crystal	system	method	remark	soft-mode frequency along a [cm-1]	soft-mode frequency along b [cm-1]	soft-mode frequency along c [cm-1]	soft-mode share of the ionic permittivity along a	soft-mode share of the ionic permittivity along b	soft-mode share of the ionic permittivity along c
16-formula-unit rock-salt MgO supercell with 2 Sc_Mg and 2 Li_Mg	lowest-energy config. found, stress = 0, SG C2/m, pseudocubic a ≤ b ≤ c	r2SCAN+rVV10	this method missed its lab check	361	383	383	0.11	0.20	0.20
perovskite CaTiO3:Nd,Al (4 Nd_Ca + 4 Al_Ti per 8 f.u.)	one SQS realization, zero-stress geometry, s.g. P1, a ≤ b ≤ c in pseudocubic notation	DFT-PBEsol	the same calculation in r2SCAN+rVV10 missed its lab check; the perovskite cell's tilts and polarity may come from its cation order; the cell is polar, so this may be a frozen ferroelectric's response	180	144	161	0.12	0.12	0.16
Ruddlesden–Popper (RP) compound Ba4Ti3O10	(001) film, biaxial ε = 0%, Fmm2 structure, a and b (a ≤ b) along the ideal RP cell	r2SCAN+rVV10	this method missed its lab check; the cell is polar, so this may be a frozen ferroelectric's response; r2SCAN+rVV10 missed a lab check of how strain shifts anatase's soft mode	168	168	119	0.40	0.40	0.17
hafnium-substituted rock-salt MgO with 2 Mg vacancies, 2 Hf for Mg per 16 formula units	lowest-energy config. found, stress = 0, SG C2/m, pseudocubic a ≤ b ≤ c	DFT-PBEsol	the same calculation in r2SCAN+rVV10 missed its lab check	353	229	229	0.12	0.22	0.22